First-principles data

At the transition-state theory on HSE06-D3(BJ)//r2SCAN+rVV10 level, the reaction O-H* + HfCp(OMe)3 → O-Hf(OMe)3* + CpH (HfCp(OMe)3 = (cyclopentadienyl)trimethoxohafnium) at a full inhibitor layer of (dimethylamino)trimethylsilane (bound by SiMe3(NMe2) + H* → SiC3H9* + C2H7N; 2.5 per nm²), less one molecule per cell, on amorphous HfO2 with 6.7 OH per nm² (1.19 nm² cell, gas at 10 Pa) (remark: not checked against measurements; one patch of a glass that a learned potential made; with estimated vibrations) shows an Arrhenius activation energy for reaction from the adsorbed state (250 °C) of 0.97 eV, a log10 of the rate constant from the adsorbed state in s⁻¹ at 250 °C of 2.7, a base-10 logarithm of the reverse rate coefficient in s⁻¹ at 250 °C of -2.7 and a log10 of the probability of reaction per gas-surface collision at 250 °C of -4.8. At the transition-state theory on r2SCAN+rVV10 level, the reaction [C4H9S]* + NiCp2 → C5H5* + [C4H9S]Ni(C5H5) (NiCp2 = bis(cyclopentadienyl)nickel) at a full inhibitor layer of butanethiol (bound by BuSH → C4H9S* + ½ H2; 5.6 per nm²), less one molecule per cell, on bare TiN(100) surface (1.78 nm² surface unit cell, gas-phase pressure of 10 Pa) (remark: not checked against measurements; from a constrained structure, not a true saddle; the reference layer relaxed to a lower form; with estimated vibrations) shows an Arrhenius activation energy for reaction from the adsorbed state (250 °C) of 4.22 eV, a base-10 logarithm of the Arrhenius A factor for reaction from the adsorbed precursor state in s⁻¹ at 250 °C of 12.9, a log10 of the rate constant from the adsorbed state in s⁻¹ at 250 °C of -27.7 and a log10 of the probability of reaction per gas-surface collision at 250 °C of -40.8. At the transition-state theory on rev-vdW-DF2//r2SCAN+rVV10 level, bis(acetylacetonato)dicarbonylruthenium adsorbed on a full inhibitor layer of bis(dimethylamino)dimethylsilane (bound by SiMe2(NMe2)2 → SiC6H17N2* + ½ H2; 1.9 per nm²), less one molecule per cell, on bare (0001) face of ruthenium (1.57 nm² surface unit cell, gas-phase pressure of 10 Pa) (remark: not checked against measurements; with estimated vibrations) shows a log10(equilibrium coverage) of the molecularly adsorbed species at 250 °C, as a fraction of sites and with reactions neglected of 0.0. At the transition-state theory on r2SCAN+rVV10 level, the reaction O-H* + Mo(MeCp)(CO)2(NO) → O-Mo(CO)2(NO)* + MeCpH (Mo(MeCp)(CO)2(NO) = dicarbonyl(methylcyclopentadienyl)(nitrosyl)molybdenum) at a full inhibitor layer of bis(dimethylamino)dimethylsilane (bound by SiMe2(NMe2)2 + H* → SiC4H12N* + C2H7N; 2.1 per nm²) on amorphous SiO2 with 4.1 OH per nm² (1.45 nm² cell, gas at 10 Pa) (remark: not checked against measurements; from a constrained structure, not a true saddle; one patch of a glass that a learned potential made; the slab has a lower form; with estimated vibrations) shows an Arrhenius activation energy for reaction from the adsorbed state (250 °C) of 1.74 eV, a base-10 logarithm of the Arrhenius A factor for reaction from the adsorbed precursor state in s⁻¹ at 250 °C of 12.8, a log10 of the rate constant from the adsorbed state in s⁻¹ at 250 °C of -3.9, a base-10 logarithm of the reverse rate coefficient in s⁻¹ at 250 °C of 4.1 and a log10 of the probability of reaction per gas-surface collision at 250 °C of -15.5. At the transition-state theory on r2SCAN+rVV10 level, bis(diethylamino)silane adsorbed on a full inhibitor layer of aniline (bound by aniline → C6H6N* + ½ H2; 5.4 per nm²) on bare (111) face of copper (1.48 nm² surface unit cell, gas-phase pressure of 10 Pa) (remark: not checked against measurements; with estimated vibrations) shows a log10(equilibrium coverage) of the molecularly adsorbed species at 250 °C, as a fraction of sites and with reactions neglected of -10.6. According to r2SCAN+rVV10, the reaction [C4H9S]* + WF6 → F* + [C4H9S]WF5* at a full inhibitor layer of butanethiol (bound by BuSH → C4H9S* + ½ H2; 6.1 per nm²) on bare W(110) (1.48 nm² cell) (remark: an inhibitor lifts off the surface, over an unknown barrier; includes a rearrangement of the surface) has a reacting W-S distance at the transition state of 2.39 Å, a shorter reacting W–F bond distance at the saddle point of 2.15 Å and a longer forming-or-breaking W-F distance at the TS of 2.37 Å.